Relaxed structures from a DFT study of one N atom on free-standing graphene with a six-atom hole (one ring) whose 6 rim atoms each carry one H

They can include metastable forms, forms that only their symmetry keeps from distorting, and reference structures, such as a clean host or a free molecule. Many lattices were held, and may come from another functional. Learned potentials proposed many of the starting structures, and made any amorphous part.

A sheet (66 C, 6 H and 1 N atoms, net moment 1 μB), relaxed in r2SCAN+rVV10:
73
Lattice="14.7365 0 0 -7.3683 12.7622 0 0 0 14" pbc="T T F"
C 3.693 4.952 5.842
C 2.464 5.661 5.816
C 4.92 5.652 5.833
C 7.379 5.657 5.825
C 9.831 5.687 5.831
C -2.448 7.11 5.832
C 0.01 7.105 5.826
C 2.463 7.075 5.832
C 9.832 7.101 5.814
C -3.676 7.811 5.84
C 3.698 3.535 5.911
C 6.157 4.944 5.856
C 1.228 4.961 5.873
C 8.605 4.961 5.865
C 11.056 4.994 5.922
C -2.452 5.7 5.888
C 0.009 5.683 5.857
C 4.916 7.062 5.888
C 7.377 7.079 5.855
C -1.211 7.818 5.855
C 1.236 7.801 5.866
C 3.688 7.769 5.921
C 8.596 7.801 5.871
C -3.67 9.228 5.909
H -5.788 11.86 5.946
C 3.706 0.721 6.003
H 1.581 0.903 5.95
C 2.515 1.44 5.973
C 4.941 1.416 6.041
C 2.471 2.825 5.96
C 4.927 2.828 5.969
C 1.213 3.548 6.001
C 6.163 3.533 5.954
C 8.603 3.556 6.04
C -1.22 4.998 5.963
C 6.148 7.764 5.96
C -1.205 9.229 5.954
C 1.235 9.206 6.041
C 8.581 9.215 5.996
C -4.898 9.938 5.956
C -2.441 9.935 5.968
C -4.853 11.322 5.97
C -2.428 11.346 6.041
C -3.662 12.041 6.002
C 7.389 2.834 6.093
C 0.02 9.929 6.093
C 6.174 0.707 6.166
C -0.008 2.913 6.224
C -1.212 3.612 6.231
C 11.048 3.603 6.202
C 3.68 9.159 6.2
C 6.156 9.151 6.226
C 7.359 9.85 6.217
C -1.194 12.055 6.166
C 7.404 1.411 6.273
C 9.827 2.883 6.292
C 2.459 9.879 6.291
C 0.035 11.351 6.273
H -0.041 1.844 6.393
H 7.327 10.919 6.384
C 12.27 2.973 6.532
C 4.902 9.79 6.527
C 8.618 0.72 6.567
C 1.249 12.043 6.567
C 9.811 1.527 6.714
C 2.443 11.235 6.714
C 12.189 1.807 7.273
C 4.821 10.957 7.266
C 10.99 1.121 7.388
C 3.621 11.641 7.386
H 13.054 1.402 7.784
H 5.687 11.365 7.773
N 11.071 -0.001 8.186

A sheet (66 C, 6 H and 1 N atoms, net moment 1 μB), relaxed in r2SCAN+rVV10:
73
Lattice="14.7365 0 0 -7.3683 12.7622 0 0 0 14" pbc="T T F"
H 1.568 0.917 6.05
C 2.501 1.451 6.129
C 3.687 0.724 6.161
H 13.159 0.892 6.179
C 4.915 1.424 6.219
C 2.467 2.833 6.185
C 4.912 2.839 6.233
C 3.689 3.549 6.209
C 1.213 3.556 6.219
C -1.229 4.984 6.239
C 1.224 4.974 6.178
C 3.686 4.967 6.21
C -0.001 5.682 6.188
C 2.456 5.677 6.178
C 4.909 5.669 6.242
C -2.459 7.1 6.216
C 0 7.102 6.178
C 2.457 7.089 6.189
C -3.681 7.8 6.226
C -1.226 7.808 6.187
C 1.225 7.803 6.186
C 3.683 7.791 6.234
C -3.678 9.22 6.198
C -1.223 9.221 6.194
C 1.223 9.216 6.227
C 8.582 9.21 6.244
C -4.901 9.936 6.196
C -2.455 9.93 6.19
C 0.002 9.927 6.226
C -4.866 11.318 6.162
C -2.45 11.347 6.19
H -5.799 11.858 6.155
C -3.68 12.045 6.16
C -1.224 12.06 6.24
C 6.143 0.711 6.263
C 7.365 1.421 6.338
C 7.368 2.84 6.34
C 0.003 2.897 6.339
C 6.142 3.549 6.28
C -1.223 3.569 6.323
C 6.141 4.959 6.275
C 8.594 4.961 6.334
C 11.056 4.971 6.34
C -2.459 5.683 6.259
C 7.372 5.664 6.293
C 9.829 5.676 6.318
C 4.908 7.083 6.256
C 7.369 7.086 6.279
C 9.827 7.086 6.264
C 6.14 7.788 6.288
C 8.595 7.792 6.264
C 3.68 9.211 6.297
C 6.146 9.202 6.33
C 2.453 9.921 6.298
C 7.365 9.871 6.287
H 7.356 10.949 6.274
C 0.004 11.352 6.277
C 8.588 0.715 6.429
C 12.283 2.877 6.438
C 8.593 3.546 6.387
C 4.898 9.917 6.394
C 2.446 11.33 6.397
C 1.22 12.053 6.377
H 0.007 1.829 6.489
C 9.816 2.829 6.492
C 11.067 3.55 6.451
C 3.673 12.005 6.548
C 9.791 1.438 6.569
C 12.327 1.428 6.63
C 4.856 11.302 6.571
C 11.033 0.697 6.781
H 5.777 11.831 6.765
N 11.899 1.012 7.95

A sheet (66 C, 6 H and 1 N atoms, net moment 3 μB), relaxed in r2SCAN+rVV10:
73
Lattice="14.7365 0 0 -7.3683 12.7622 0 0 0 14" pbc="T T F"
C 3.687 0.723 5.989
C 6.144 0.708 6.002
C 8.59 0.708 6.002
C 11.048 0.723 5.988
H 1.57 0.908 5.972
H 13.164 0.907 5.972
C 2.504 1.447 5.983
C 4.916 1.422 5.998
C 7.367 1.416 6.003
C 9.818 1.422 5.998
C 12.231 1.446 5.982
H -0.001 1.815 5.974
C 2.468 2.833 5.99
C 4.913 2.837 6
C 7.367 2.84 6.004
C 9.822 2.837 6.001
C 12.266 2.833 5.99
C -0.001 2.893 5.984
C 3.689 3.548 5.999
C 6.144 3.548 6.004
C 8.59 3.548 6.004
C 11.045 3.548 5.999
C -1.219 3.555 5.991
C 1.217 3.555 5.991
C -1.228 4.97 5.999
C 1.226 4.97 5.999
C 3.685 4.968 6.002
C 6.142 4.961 6.004
C 8.592 4.961 6.004
C 11.049 4.968 6.002
C -2.461 5.677 6.002
C -0.001 5.674 6.002
C 2.458 5.677 6.002
C 4.909 5.673 6.003
C 7.367 5.667 6.003
C 9.825 5.673 6.003
C -2.459 7.089 6.004
C -0.001 7.096 6.005
C 2.457 7.089 6.004
C 4.908 7.086 6.001
C 7.367 7.088 5.999
C 9.827 7.086 6.001
C -3.683 7.794 6.001
C -1.226 7.801 6.005
C 1.224 7.801 6.005
C 3.681 7.794 6.001
C 6.14 7.792 5.997
C 8.594 7.793 5.997
C -3.679 9.215 5.997
C -1.224 9.215 6.004
C 1.222 9.215 6.004
C 3.676 9.214 5.997
C 6.149 9.207 5.987
C 8.585 9.207 5.987
C -4.9 9.93 5.987
C -2.456 9.926 6
C -0.001 9.923 6.005
C 2.453 9.925 6
C 4.897 9.93 5.987
C 7.367 9.87 5.979
H 7.367 10.948 5.968
C -4.865 11.316 5.98
C -2.452 11.34 5.998
C -0.001 11.347 6.004
C 2.449 11.34 5.998
C 4.862 11.316 5.979
H -5.798 11.855 5.968
H 5.795 11.855 5.966
C -3.682 12.04 5.989
C 3.679 12.04 5.988
C -1.224 12.054 6.002
C 1.221 12.054 6.002
N 7.367 12.755 8.034

A sheet (66 C, 6 H and 1 N atoms, net moment 1 μB), relaxed in r2SCAN+rVV10:
73
Lattice="14.7365 0 0 -7.3683 12.7622 0 0 0 14" pbc="T T F"
H 1.56 0.925 6.144
C 7.371 9.868 6.143
H 7.375 10.944 6.067
C -2.465 5.675 6.244
C -2.46 7.088 6.2
C -0.001 7.093 6.237
C 7.369 7.086 6.245
C 9.825 7.085 6.22
C -3.682 7.795 6.188
C -1.226 7.798 6.196
C 1.225 7.795 6.238
C 6.141 7.791 6.234
C 8.595 7.791 6.22
C -3.675 9.213 6.184
C -1.22 9.209 6.186
C 1.227 9.209 6.206
C 3.681 9.208 6.206
C 6.15 9.205 6.178
C 8.586 9.207 6.195
C -4.899 9.932 6.222
C -2.45 9.92 6.192
C 0.004 9.918 6.196
C 2.456 9.921 6.204
C 4.9 9.925 6.177
C -2.44 11.332 6.237
C 0.007 11.34 6.222
C 2.453 11.336 6.211
C 4.864 11.314 6.18
H 5.798 11.853 6.171
C 1.225 12.048 6.235
C 3.684 12.037 6.211
C 6.143 0.7 6.34
C 8.589 0.707 6.272
C 11.052 0.722 6.256
H 13.17 0.914 6.287
C 7.366 1.411 6.322
C 9.817 1.421 6.273
C 12.232 1.446 6.298
C 7.366 2.837 6.34
C 9.818 2.835 6.288
C 12.263 2.836 6.337
C 8.585 3.544 6.301
C 11.041 3.548 6.296
C -1.234 4.967 6.305
C 6.142 4.96 6.35
C 8.59 4.962 6.284
C 11.047 4.968 6.264
C -0.005 5.676 6.306
C 4.915 5.672 6.348
C 7.369 5.666 6.291
C 9.821 5.674 6.251
C 2.458 7.082 6.289
C 4.911 7.085 6.276
C 3.685 7.791 6.255
C -4.864 11.31 6.33
C -3.669 12.036 6.313
C -1.22 12.049 6.26
C 3.715 0.686 6.423
C 4.906 1.402 6.444
C 6.14 3.546 6.392
C -1.231 3.56 6.398
C 1.219 4.978 6.402
C 3.692 4.964 6.436
C 2.457 5.677 6.386
C 4.909 2.845 6.492
C 1.191 3.576 6.545
H -5.79 11.843 6.473
C 2.437 1.372 6.607
C -0.01 2.903 6.568
C 3.716 3.563 6.57
H -0.01 1.84 6.756
C 2.454 2.855 6.774
N 2.287 1.935 7.933

A sheet (66 C, 6 H and 1 N atoms, net moment 1 μB), relaxed in r2SCAN+rVV10:
73
Lattice="14.7365 0 0 -7.3683 12.7622 0 0 0 14" pbc="T T F"
H 6.427 11.181 6.022
N 5.729 11.871 6.304
C 4.846 11.311 7.08
C 4.89 9.908 7.489
C 3.655 12.068 7.468
C 11.036 0.728 7.591
H 13.145 0.899 7.551
C 12.229 1.456 7.639
C 3.677 9.221 7.643
C 2.453 11.361 7.64
C 9.807 1.432 7.726
C 6.128 9.216 7.655
C 2.444 9.934 7.656
C 8.584 0.72 7.774
C 7.358 1.428 7.842
H -0.017 1.82 7.838
C 9.813 2.846 7.791
C 12.258 2.836 7.757
C -0.01 2.898 7.849
C -1.227 3.562 7.819
C 8.583 3.557 7.838
C 11.036 3.557 7.795
C -1.236 4.979 7.843
C 11.041 4.976 7.838
C -2.468 5.686 7.846
C 4.901 5.678 7.833
C 7.358 5.678 7.847
C -0.005 7.107 7.843
C 2.45 7.099 7.811
C 4.9 7.093 7.773
C 7.357 7.098 7.82
C 1.219 7.811 7.806
C 3.676 7.802 7.759
C 6.127 7.798 7.752
C 8.584 7.805 7.842
C 1.224 9.23 7.761
C -0.007 9.937 7.818
C 7.352 9.888 7.778
H 7.328 10.966 7.825
C -0.003 11.359 7.826
C 1.22 12.068 7.762
C 3.68 0.733 7.946
C 6.138 0.72 7.884
C 4.91 1.432 7.915
C 2.46 2.842 7.916
C 4.906 2.847 7.897
C 7.359 2.849 7.853
C 1.208 3.563 7.883
C 3.681 3.557 7.896
C 6.135 3.557 7.872
C 1.219 4.979 7.867
C 3.678 4.976 7.862
C 6.133 4.97 7.851
C 8.584 4.972 7.852
C -0.008 5.685 7.855
C 2.45 5.686 7.853
C 9.815 5.684 7.853
C -2.465 7.101 7.864
C 9.815 7.099 7.863
C -3.692 7.807 7.877
C -1.233 7.812 7.857
C -3.688 9.226 7.904
C -1.229 9.228 7.862
C 8.569 9.224 7.858
C -4.911 9.943 7.918
C -2.462 9.937 7.899
C -2.456 11.351 7.914
C -3.688 12.051 7.947
C -1.228 12.064 7.88
H 1.562 0.918 7.978
C 2.496 1.456 7.953
C -4.873 11.329 7.951
H -5.807 11.867 7.963
